| Formula | Space group | Functional | Calculated min. direct gap [eV] |
|---|---|---|---|
| Ga7AlTe2Se6 | P3m1, No. 156 | r2SCAN0 | 2.551 |